Formula, Case, Functional, Average DOS within approximately ±0.2 eV of the Fermi level [states/eV per atom]
SnIn2Rh2, "(10-10)-oriented slab, slab thickness of about 8 Å, indexed in the ordered cell, In atoms nearest the surface replaced with Ga", SOGGA, 0.502